Calculated properties

1. (010) Al₃As₃Ga₃PSb₂ surface (Cm), 12.3 Å film: HSE06 mean nearest-neighbour (NN) spacing 2.447 angstrom, extent of the slab's atomic coordinates along the surface normal 11.09 angstrom, shortest interatomic distance 2.348 angstrom
2. LaCo2 (P6/mmm), (11-20) surface, 7.8 Å film: PBEsol mean nearest-neighbour (NN) spacing 2.433 angstrom, extent of the slab's atomic coordinates along the surface normal 5.883 angstrom, shortest interatomic distance 2.156 angstrom
3. LaPt2Ga (P63/mmc), (11-20) surface, 10.9 Å film: r2SCAN mean nearest-neighbour (NN) spacing 2.670 angstrom, extent of the slab's atomic coordinates along the surface normal 8.872 angstrom, shortest interatomic distance 2.531 angstrom
4. Ta-Pt compound TaPt₂ (Pnma), (001) slab, 12.8 Å film: r2SCAN mean nearest-neighbour (NN) spacing 2.645 angstrom, extent of the slab's atomic coordinates along the surface normal 11.44 angstrom, shortest interatomic distance 2.586 angstrom
5. strontium magnesium palladium germanide SrMgPdGe₂ (I-4m2), (100) slab, 4.3 Å film: r2SCAN mean nearest-neighbour (NN) spacing 2.673 angstrom, extent of the slab's atomic coordinates along the surface normal 3.652 angstrom, shortest interatomic distance 2.483 angstrom
6. Cl₆GeScTl, (11-20) thin film, about 10 Å thick (on the ordered crystal's own axes), with I for the outermost Cl: PBEsol mean nearest-neighbour (NN) spacing 2.515 angstrom, geometric thickness (center to center of the outermost atoms) 10.24 angstrom, nearest-neighbour distance from a substitution site to the rest of the slab 2.763 angstrom
7. La-Ti-Ga compound LaTi₂Ga₄, (100) thin film, about 14 Å thick (on the ordered crystal's own axes), with Zn for the outermost Ga: PBEsol mean nearest-neighbour (NN) spacing 2.712 angstrom, geometric thickness (center to center of the outermost atoms) 12.90 angstrom, nearest-neighbour distance from a substitution site to the rest of the slab 2.676 angstrom
8. TaPd3 (Pmmn), (100) surface, 4.5 Å film: r2SCAN mean nearest-neighbour (NN) spacing 2.583 angstrom, extent of the slab's atomic coordinates along the surface normal 2.580 angstrom, shortest interatomic distance 2.563 angstrom
9. Pt-Au-Ag compound PtAu₄Ag₄ (I4/mmm), (001) slab, 4.1 Å film: r2SCAN mean nearest-neighbour (NN) spacing 2.802 angstrom, extent of the slab's atomic coordinates along the surface normal 2.198 angstrom, shortest interatomic distance 2.798 angstrom
10. Ag-Cu compound Ag₉Cu (P4/mmm), (110) slab, 6.1 Å film: r2SCAN mean nearest-neighbour (NN) spacing 2.789 angstrom, extent of the slab's atomic coordinates along the surface normal 4.100 angstrom, shortest interatomic distance 2.583 angstrom
11. Mg-Ag-Ga compound Mg₄AgGa₅ (P4/mmm), (110) slab, 4.2 Å film: r2SCAN mean nearest-neighbour (NN) spacing 2.727 angstrom, extent of the slab's atomic coordinates along the surface normal 2.737 angstrom, shortest interatomic distance 2.565 angstrom
12. Au-Ag-Zn compound Au₂Ag₃Zn₆ (C2/m), (001) slab, 10.0 Å film: r2SCAN mean nearest-neighbour (NN) spacing 2.607 angstrom, extent of the slab's atomic coordinates along the surface normal 8.053 angstrom, shortest interatomic distance 2.502 angstrom
13. Au-Cu-In compound Au₆Cu₅In (P2/m), (001) slab, 19.9 Å film: r2SCAN mean nearest-neighbour (NN) spacing 2.663 angstrom, extent of the slab's atomic coordinates along the surface normal 17.96 angstrom, shortest interatomic distance 2.630 angstrom
14. Ru-Ni-Al compound Ru₂NiAl₃ (P4/mmm), (110) slab, 6.3 Å film: r2SCAN mean nearest-neighbour (NN) spacing 2.505 angstrom, extent of the slab's atomic coordinates along the surface normal 4.201 angstrom, shortest interatomic distance 2.421 angstrom
15. Cu2CdSiSSe3 (Cm), (010) surface, 8.0 Å film: HSE06 mean nearest-neighbour (NN) spacing 2.286 angstrom, extent of the slab's atomic coordinates along the surface normal 8.173 angstrom, shortest interatomic distance 2.166 angstrom
16. Ba-Mg-Y compound Ba₄Mg₅Y, (110) thin film, about 12 Å thick (on the ordered crystal's own axes), with Sr for the outermost Ba: PBEsol mean nearest-neighbour (NN) spacing 3.389 angstrom, geometric thickness (center to center of the outermost atoms) 8.974 angstrom, nearest-neighbour distance from a substitution site to the rest of the slab 3.485 angstrom